Calculated properties

We ran r2SCAN+rVV10 on Tl₂PbCeS₄ in No. 10 and found that its electron effective mass along the b axis is 5.8 m₀ and its conduction-band effective mass along the [101] axis is 17 m₀. We ran DFT (r2SCAN) on CuScSnS₃ in No. 36 and found that its conduction-band effective mass along a is 0.37 m₀, its electron effective mass along the b axis is 1.7 m₀ and its me*[001] is 4.6 m₀. When C₁₁H₁₆Cl₄ in No. 4 is calculated with r2SCAN+rVV10, the electron effective mass along the b axis is 2.2 m₀ and the electron mass 10° off the [101̄] direction is 7.6 m₀. When LiBaYTe₃ in No. 63 is calculated with r2SCAN+rVV10, the conduction-band effective mass along a is 0.28 m₀, the electron effective mass along the b axis is 0.57 m₀ and the me*[001] is 0.76 m₀. When WOF₃ in No. 19 is calculated with r2SCAN+U, the electron effective mass along the b axis is 0.46 m₀. We ran r2SCAN+U on Cs₃Hg₂NiF₉ in No. 164 and found that its electron eff. mass (ab plane) is 0.43 m₀ and its me*[001] is 0.50 m₀. When Rb3AsSe4 in Pnma is calculated with r2SCAN+rVV10, the electron effective mass along the b axis is 0.45 m₀, the conduction-band effective mass along a is 1.3 m₀ and the me*[001] is 1.5 m₀. We ran DFT (r2SCAN) on Pu₂Ti₂O₇ in No. 12 and found that its electron mass 10° off the [101] direction is 3.9 m₀, its electron effective mass along the b axis is 6.7 m₀ and its electron mass 8° off the [101̄] direction is 22 m₀. We ran DFT (r2SCAN) on PbIn₂S₄ in No. 62 and found that its electron effective mass along the b axis is 0.56 m₀, its me*[001] is 0.93 m₀ and its conduction-band effective mass along a is 1.3 m₀. We ran DFT (r2SCAN) on NaCoSeS in No. 160 and found that its electron eff. mass (ab plane) is 0.44 m₀ and its me*[001] is 0.73 m₀. We ran r2SCAN+rVV10 on Rb2DyTmSe4 in P2/m and found that its electron effective mass along the b axis is 0.46 m₀, its effective electron mass at 2° to the a direction is 0.47 m₀ and its electron m* at 2° relative to the a–b plane normal is 0.68 m₀. We ran r2SCAN+rVV10 on C₆H₈MnN₈O₄ in No. 58 and found that its conduction-band effective mass along a is 10 m₀. We ran r2SCAN+rVV10 on ordered PtBr₀.₅Cl₀.₅ in No. 160 and found that its electron eff. mass (ab plane) is 0.76 m₀ and its me*[001] is 0.92 m₀. When K₃Ho₃US₈ in No. 166 is calculated with r2SCAN+rVV10, the electron eff. mass (ab plane) is 7.1 m₀. When NaLi2PdCl6 in P1 is calculated with DFT (r2SCAN), the electron mass 22° off the [111̄] direction is 3.9 m₀ and the electron mass 18° off the [11̄1̄] direction is 5.5 m₀. When MgHg₂Te₃ in No. 9 is calculated with r2SCAN+rVV10, the electron mass 14° off the [101] direction is 0.077 m₀, the electron mass 14° off the [101̄] direction is 0.079 m₀ and the electron effective mass along the b axis is 0.081 m₀. We ran DFT (r2SCAN) on afwillite (Ca₃Si₂O₆(OH)₂·2H₂O) and found that its electron m* at 11° relative to the a–b plane normal is 0.47 m₀ and its effective electron mass m*e (⊥ to that direction) is 0.49 m₀. We ran r2SCAN+U on Li₃MnTeO₆ in No. 5 and found that its electron effective mass along the b axis is 5.5 m₀ and its electron mass 12° off the [101] direction is 41 m₀. We ran r2SCAN+rVV10 on AgBi₂InSe₅ in No. 36 and found that its conduction-band effective mass along a is 0.18 m₀, its me*[001] is 0.75 m₀ and its electron effective mass along the b axis is 4.0 m₀. When K₂Hg₃Br₈ in No. 12 is calculated with r2SCAN+rVV10, the electron mass 23° off the [101] direction is 0.41 m₀, the electron effective mass along the b axis is 0.61 m₀ and the electron mass 24° off the [101̄] direction is 0.69 m₀. When MgCr2F12 in P-1 is calculated with r2SCAN+U+rVV10, the electron mass 14° off the [11̄1] direction is 7.1 m₀, the electron effective mass me* (27° off the b-axis) is 9.2 m₀ and the electron mass 21° off the [111̄] direction is 17 m₀. We ran DFT (r2SCAN) on ZnGaF₅ in No. 71 and found that its me*[001] is 0.44 m₀, its conduction-band effective mass along a is 0.45 m₀ and its electron effective mass along the b axis is 0.49 m₀. When C₁₆H₁₀N₄ in No. 2 is calculated with r2SCAN+rVV10, the electron mass 12° off the [111̄] direction is 0.74 m₀, the effective electron mass at 19° to the a direction is 2.2 m₀ and the electron mass 3° off the [011] direction is 11 m₀. When TcPO₅ in No. 15 is calculated with DFT (r2SCAN), the electron mass 32° off the [101̄] direction is 2.7 m₀, the electron effective mass along the b axis is 4.2 m₀ and the electron mass 12° off the [101] direction is 5.8 m₀. When Rb₂Pb(CO₃)₂ in No. 166 is calculated with DFT (r2SCAN), the electron eff. mass (ab plane) is 0.55 m₀ and the me*[001] is 1.3 m₀. We ran r2SCAN+rVV10 on KLiInCl₃ in No. 11 and found that its electron effective mass along the b axis is 0.52 m₀, its conduction-band effective mass along a is 4.8 m₀ and its me*[001] is 18 m₀. When KPO3 in Pnma is calculated with DFT (r2SCAN), the me*[001] is 0.52 m₀, the conduction-band effective mass along a is 0.55 m₀ and the electron effective mass along the b axis is 0.57 m₀. When Na2BaOS in Cmcm is calculated with DFT (r2SCAN), the me*[001] is 0.36 m₀, the conduction-band effective mass along a is 0.41 m₀ and the electron effective mass along the b axis is 0.71 m₀. When Na₆PdP₂ in No. 166 is calculated with DFT (r2SCAN), the electron eff. mass (ab plane) is 0.40 m₀ and the me*[001] is 1.0 m₀. When TlCu₂Br₂Cl in No. 63 is calculated with r2SCAN+rVV10, the conduction-band effective mass along a is 0.50 m₀, the me*[001] is 0.73 m₀ and the electron effective mass along the b axis is 0.74 m₀. We ran r2SCAN+rVV10 on NaSrSmCl₆ in No. 163 and found that its electron eff. mass (ab plane) is 2.0 m₀ and its me*[001] is 3.6 m₀. We ran r2SCAN+rVV10 on Tl₃POS₃ in No. 173 and found that its electron eff. mass (ab plane) is 0.28 m₀ and its me*[001] is 3.1 m₀.